Simulation summary

Crystal  Symmetry  Case  Method  Remark  Electron-phonon resistivity at 300 K [μΩ·cm]  experiment
W2SiP  P4mm, tetragonal  -  r²SCAN  -  12.2  -
Ca3Au2  P-3m1  -  r²SCAN  -  29.7  -
Nb2W3Ta2  R-3m, rhombohedral  -  r²SCAN  -  9.3  -
Al2PdAg  Fm-3m, cubic  -  r²SCAN  -  7.0  -
Rh3Ga  I4/mmm, tetragonal  -  PBEsol  -  30.5  -
ZnNb4GeC2  P-6m2, hexagonal  -  PBEsol  -  64.8  -
AgCu  P-3m1, trigonal  -  PBEsol  -  3.1  -
RuTi5  P4/mmm, tetragonal  -  PBEsol  -  60.2  -
CuAgPt  I4mm, tetragonal  same cell size and shape as AuAgCu  r²SCAN  -  4.5  -
Cu4KS3  P4/mmm, tetragonal  -  PBEsol  -  63.0  resistivity 244 μΩ cm (polycrystal, 298 K, conductivity, pressed pellet)
WMoC2  P-6  -  r²SCAN  -  22.7  -
Al3IrNb2  P63/mmc, hexagonal  -  PBEsol  -  41.8  -
W3C2  R-3c, rhombohedral  -  PBEsol  -  61.2  -
InScLu  P4/nmm, tetragonal  -  r²SCAN  -  104.1  -
ThCr2Si2-type Co2LaSi2  I4/mmm, tetragonal  -  PBEsol  -  18.6  -
ZrHf3C4  Cmmm  on the lattice of ZrTa3C4  PBEsol  -  10.1  -
Al3PdLa3Si2  P-62m, hexagonal  -  r²SCAN  -  122.7  -
LaZnAl  Imma  -  r²SCAN  -  32.0  -
In3AgLa2  P3m1, trigonal  -  PBEsol  doubtful  44.5  -
BaCd2AgSi  I4mm  -  PBEsol  -  17.4  -
Al4Ga3ZnCa2  P-4m2, tetragonal  -  PBEsol  -  24.4  -
Ta3AsP2  P-6m2, hexagonal  -  PBEsol  doubtful  20.6  -
NiMoTi2  Fm-3m, cubic  -  PBEsol  -  11.7  -
Sr2Ag  I4/mmm  -  PBEsol  -  21.0  -
Ti3HfCN3  P4mm  -  PBEsol  -  26.6  -
PtBaP  P-6m2, hexagonal  -  PBEsol  -  48.3  -
TiHf2CN2  Imm2, orthorhombic  -  r²SCAN  -  17.1  -
MoTa2CN2  Pm, monoclinic  -  PBEsol  -  19.6  -
ZnRhIr2  Pmm2, orthorhombic  -  r²SCAN  -  17.8  -
Al4Co  I4/mmm, tetragonal  shear strain of +1.12% between the [110] and [001] directions  r²SCAN  -  8.0  -
CuIr3  Pmmm, orthorhombic  -  PBEsol  -  11.1  -
ZrTa2TiSi2  Cm  -  PBEsol  -  28.9  -